Simulation summary

Zr₂PdAl₃ (R3̄m, no. 166), yttrium replacing zirconium (Y_Zr), 1 in 8 by PBEsol -> density of states within about 0.4 eV of the Fermi level 0.857 states/eV per atom
MgAgLa4HgSn (Pmmm) by PBEsol -> density of states within about 0.4 eV of the Fermi level 0.986 states/eV per atom, shear modulus (Hill average) 18.31 GPa, Young's modulus (Hill average) 48.87 GPa, highest zone-centre vibration of the computed cell 199.2 cm⁻¹, Poisson's ratio (Hill average) 0.335, longitudinal speed of sound in a polycrystal 3.165 km/s
Co₄GaSe₈ (I4̄m2, no. 119), tellurium replacing selenium (Te_Se) (4-fold site), 1 in 16 by LDA -> density of states within about 0.4 eV of the Fermi level 0.622 states/eV per atom
Pt₉Zn₂Sn (P4/mmm, no. 123), copper replacing platinum (Cu_Pt) (site 1 of 4), 1 in 18 by r2SCAN+rVV10 -> density of states within about 0.4 eV of the Fermi level 0.608 states/eV per atom
ordered NbW₀.₅Mo₀.₅Si₄ (Cmm2, no. 35), neutral silicon monovacancy (V_Si) (next to 1 Mo, 1 Nb, 5 Si and 3 W), 36-atom cell by PBEsol -> density of states within about 0.4 eV of the Fermi level 0.341 states/eV per atom
ordered Mg₁.₅Zn₁.₅La (R3m, no. 160), gallium replacing zinc (Ga_Zn) (site 1 of 3), 1 in 12 by BEEF-vdW -> density of states within about 0.4 eV of the Fermi level 0.475 states/eV per atom
HfNb₂Cr₂N₅ (R3m, no. 160), cobalt replacing chromium (Co_Cr) (site 1 of 2), 1 in 8 by r2SCAN+rVV10 (remark: doubtful: the cells may differ in a second way, such as a distortion that only some of them made, so their differences needn't come from the stated change) -> density of states within about 0.4 eV of the Fermi level 0.303 states/eV per atom, spin polarisation near the Fermi level 11.43 %, net spin moment of the cell 19.31 μB
ordered Ba₀.₅Sr₀.₅AgZn (P3̄m1, no. 164), neutral silver monovacancy (V_Ag), 24-atom cell by optB88-vdW -> density of states within about 0.4 eV of the Fermi level 0.676 states/eV per atom
ScMnAsO (P4/nmm, no. 129), neutral oxygen monovacancy (V_O), 32-atom cell by HSE06 -> density of states within about 0.4 eV of the Fermi level 0.203 states/eV per atom, spin polarisation near the Fermi level -13.84 %, largest spin moment on one atom 4.288 μB
Y₅Ir₂O₁₂ (C2/m, no. 12) by PBEsol -> density of states within about 0.4 eV of the Fermi level 0.395 states/eV per atom, spin polarisation near the Fermi level -3.76 %, shear modulus (Hill average) 67.12 GPa, Young's modulus (Hill average) 176.8 GPa, largest spin moment on one atom 0.132 μB, Poisson's ratio (Hill average) 0.317
Ti₃Pd₂Al₂ (R3̄m, no. 166), neutral titanium monovacancy (V_Ti) (next to 6 Al, 6 Pd and 2 Ti), 28-atom cell by HSE06 -> density of states within about 0.4 eV of the Fermi level 0.348 states/eV per atom, spin polarisation near the Fermi level 15.99 %, net spin moment of the cell 14.26 μB, largest spin moment on one atom 1.322 μB
ordered CaAuAs₀.₅Sb₀.₅ (P3m1, no. 156) by OFR2 -> density of states within about 0.4 eV of the Fermi level 0.093 states/eV per atom
La₂AsTe (R3̄m, no. 166), neutral hydrogen in an interstitial position (Hᵢ), 28-atom cell by LDA -> density of states within about 0.4 eV of the Fermi level 0.409 states/eV per atom
YSc₂Pd₄In (R3̄m, no. 166) by HSE06 -> density of states within about 0.4 eV of the Fermi level 0.465 states/eV per atom
Ba₂MgAg₂ (P4/mbm, no. 127) by PBEsol -> density of states within about 0.4 eV of the Fermi level 0.743 states/eV per atom
La₂YSbP (Pmc2₁, no. 26) by r2SCAN -> density of states within about 0.4 eV of the Fermi level 0.752 states/eV per atom, energy of mixing from La2YSb2 and La2YP2 in the P4/mbm structure 26.24 meV/atom
hexagonal Y₃Ge₅ (P6̄2c, no. 190) by PBEsol -> density of states within about 0.4 eV of the Fermi level 0.309 states/eV per atom
TaNb2WS8 (R3m), Cl substituting for S (site 5 of 8), 1 in 24 by HSE06+D3(BJ) -> density of states within about 0.4 eV of the Fermi level 0.408 states/eV per atom
La₅Sn₃Br (P6₃/mcm, no. 193), neutral tin monovacancy (V_Sn), 36-atom cell by LDA -> density of states within about 0.4 eV of the Fermi level 0.876 states/eV per atom
C15 TaV₂, cadmium replacing tantalum (Cd_Ta), 1 in 8 by r2SCAN+SOC -> density of states within about 0.4 eV of the Fermi level 0.945 states/eV per atom
Y₆SbP₂S₃ (C2/m, no. 12), tellurium replacing phosphorus (Te_P), 12.5% Te by PBEsol -> density of states within about 0.4 eV of the Fermi level 0.332 states/eV per atom
Y₂Cu₂P₃ (P1̄, no. 2), neutral phosphorus-on-copper antisite defect (P_Cu) (site 2 of 2), 28-atom cell by HISS (remark: doubtful: the average over energy may be far from the value at the Fermi level itself, and can even change the other way) -> density of states within about 0.4 eV of the Fermi level 0.093 states/eV per atom
ordered BaMg₂In₁.₅Ga₀.₅ (C222, no. 21), silver replacing indium (Ag_In) (5-fold site), 1 in 9 by r2SCAN -> density of states within about 0.4 eV of the Fermi level 0.556 states/eV per atom
RuIrO₄ (Cmmm, no. 65) by optB86b-vdW -> density of states within about 0.4 eV of the Fermi level 0.510 states/eV per atom